{"compound": "NbPd2Al", "space_group": "P4/mmm", "method": "DFT (r2SCAN)", "computed bandgap energy [eV]": 0.00}
{"compound": "Y2Mo2O7 pyrochlore", "system": "+0.8% strain applied along the [001] axis", "method": "hybrid DFT (HSE06)", "computed bandgap energy [eV]": 0.00}